First-principles data

With scalar-relativistic r2SCAN, we obtain for the palladium–tin neutral-atom pair in isolation (lowest electronic state found, head-on collision, by centre-of-mass energy) (remark: not checked against measurements) a distance of closest approach (at 1 eV) of 1.898 Å, a distance of closest approach (at 3 eV) of 1.827 Å, a distance of closest approach (at 10 eV) of 1.675 Å, a distance of closest approach (at 30 eV) of 1.476 Å, a distance of closest approach (at 100 eV) of 1.218 Å and a distance of closest approach (at 300 eV) of 0.964 Å.
Calculations on the vanadium–cadmium neutral-atom pair in isolation (lowest electronic state found, head-on collision, by centre-of-mass energy) with scalar-relativistic MP2 (remark: not checked against measurements) yield a distance of closest approach (at 1 eV) of 2.175 Å, a distance of closest approach (at 3 eV) of 1.967 Å, a distance of closest approach (at 10 eV) of 1.668 Å, a distance of closest approach (at 30 eV) of 1.380 Å, a distance of closest approach (at 100 eV) of 1.077 Å and a distance of closest approach (at 300 eV) of 0.827 Å.
With scalar-relativistic PBE0, we obtain for the oxygen–vanadium neutral-atom pair in isolation (lowest electronic state found, head-on collision, by centre-of-mass energy) (remark: not checked against measurements) a distance of closest approach (at 1000 eV) of 0.3651 Å and a distance of closest approach (at 3000 eV) of 0.2257 Å.
With scalar-relativistic PBE0, we obtain for an isolated pair of neutral Kr and I atoms (lowest electronic state found, head-on collision, by centre-of-mass energy) (remark: not checked against measurements) a distance of closest approach (at 1000 eV) of 0.693 Å and a distance of closest approach (at 3000 eV) of 0.4853 Å.
With scalar-relativistic r2SCAN, we obtain for the silicon–antimony neutral-atom pair in isolation (lowest electronic state found, head-on collision, by centre-of-mass energy) (remark: not checked against measurements; the basis may hold a barely bound electron too tightly) a distance of closest approach (at 3000 eV) of 0.3733 Å.
Calculations on an isolated pair of neutral B and Cl atoms (lowest electronic state found, head-on collision, by centre-of-mass energy) with scalar-relativistic MP2 (remark: not checked against measurements) yield a distance of closest approach (at 1000 eV) of 0.2894 Å and a distance of closest approach (at 3000 eV) of 0.1617 Å.
Calculations on the ruthenium–cesium neutral-atom pair in isolation (lowest electronic state found, head-on collision, by centre-of-mass energy) with scalar-relativistic CCSD(T) (remark: not checked against measurements) yield a distance of closest approach (at 1 eV) of 2.029 Å, a distance of closest approach (at 3 eV) of 1.911 Å, a distance of closest approach (at 10 eV) of 1.719 Å, a distance of closest approach (at 30 eV) of 1.500 Å, a distance of closest approach (at 100 eV) of 1.230 Å and a distance of closest approach (at 300 eV) of 0.981 Å.
Calculations on the aluminum–osmium neutral-atom pair in isolation (lowest electronic state found, head-on collision, by centre-of-mass energy) with scalar-relativistic PBE0 (remark: not checked against measurements) yield a distance of closest approach (at 300 eV) of 0.788 Å, a distance of closest approach (at 1000 eV) of 0.557 Å and a distance of closest approach (at 3000 eV) of 0.3881 Å.
With scalar-relativistic PBE0, we obtain for the chromium–bismuth neutral-atom pair in isolation (lowest electronic state found, head-on collision, by centre-of-mass energy) (remark: not checked against measurements; lacks spin-orbit coupling, which matters here) a distance of closest approach (at 1 eV) of 2.063 Å, a distance of closest approach (at 3 eV) of 1.939 Å, a distance of closest approach (at 10 eV) of 1.722 Å, a distance of closest approach (at 30 eV) of 1.469 Å and a distance of closest approach (at 100 eV) of 1.173 Å.
Calculations on the helium–platinum neutral-atom pair in isolation (lowest electronic state found, head-on collision, by centre-of-mass energy) with scalar-relativistic MP2 (remark: not checked against measurements; lacks spin-orbit coupling, which matters here) yield a distance of closest approach (at 1 eV) of 1.401 Å, a distance of closest approach (at 3 eV) of 1.256 Å, a distance of closest approach (at 10 eV) of 1.069 Å, a distance of closest approach (at 30 eV) of 0.877 Å and a distance of closest approach (at 100 eV) of 0.658 Å.
With scalar-relativistic LDA, we obtain for the manganese–xenon neutral-atom pair in isolation (lowest electronic state found, head-on collision, by centre-of-mass energy) (remark: not checked against measurements) a distance of closest approach (at 1 eV) of 2.293 Å, a distance of closest approach (at 3 eV) of 2.014 Å, a distance of closest approach (at 10 eV) of 1.695 Å, a distance of closest approach (at 30 eV) of 1.417 Å, a distance of closest approach (at 100 eV) of 1.117 Å and a distance of closest approach (at 300 eV) of 0.867 Å.
With scalar-relativistic PBE0, we obtain for the germanium–rubidium neutral-atom pair in isolation (lowest electronic state found, head-on collision, by centre-of-mass energy) (remark: not checked against measurements) a distance of closest approach (at 1000 eV) of 0.612 Å and a distance of closest approach (at 3000 eV) of 0.4265 Å.